Q: What does PBEsol give for ordered RbBr0.5Cl0.5 (P4/mmm, #123)?
A: The transverse speed of sound in a polycrystal is 1.551 km/s and the elastic Debye temperature is 153.5 K.

Q: What does PET-OMAD-S (machine-learned potential) give for ordered Mg2Si0.25Ge0.75 (Pm-3m, #221)?
A: The transverse speed of sound in a polycrystal is 3.607 km/s and the elastic Debye temperature is 427.5 K.

Task: estimate the PET-OMAD-S (machine-learned potential) result for Na8S3O (Pm-3m, #221).
Answer: transverse speed of sound in a polycrystal 2.951 km/s and elastic Debye temperature 356.2 K

Q: What does LDA give for SrCa (P4/mmm)?
A: The transverse speed of sound in a polycrystal is 1.728 km/s and the elastic Debye temperature is 164.1 K.

Task: estimate the PBEsol result for ordered AlSb0.5As0.5 (P-4m2, #115).
Answer: transverse speed of sound in a polycrystal 2.878 km/s and elastic Debye temperature 321.9 K

Q: What does PET-OMAD-S (machine-learned potential) give for NbW3 (Fm-3m, #225)?
A: The transverse speed of sound in a polycrystal is 2.432 km/s and the elastic Debye temperature is 321.6 K.

Task: estimate the PBEsol result for wurtzite Si0.5Ge0.5 ((0001)-plane biaxial strain: +1.2%).
Answer: transverse speed of sound in a polycrystal 3.804 km/s and elastic Debye temperature 448.8 K

Q: What does PBEsol give for WPt2 (Immm)?
A: The transverse speed of sound in a polycrystal is 2.730 km/s and the elastic Debye temperature is 367.9 K.

Q: What does PET-OMAD-S (machine-learned potential) give for Hf3ScN4 (Pm-3m, #221)?
A: The transverse speed of sound in a polycrystal is 3.787 km/s and the elastic Debye temperature is 556.2 K.

Q: What does PBEsol give for ordered Rb0.25K0.75F (Pm-3m, #221)?
A: The transverse speed of sound in a polycrystal is 2.400 km/s and the elastic Debye temperature is 295.6 K.

Task: estimate the PBEsol result for zincblende ZnTe (uniaxially strained by +1% along [111]).
Answer: transverse speed of sound in a polycrystal 2.054 km/s and elastic Debye temperature 224.7 K
Measurements on unstrained ZnTe (cubic, F-43m) find a Debye temperature of 225 K (single crystal).

Task: estimate the rigid-ion Morse (force field) result for ordered Mg0.5Zn0.5Al2O4 (F-43m, #216).
Answer: transverse speed of sound in a polycrystal 4.502 km/s and elastic Debye temperature 713.2 K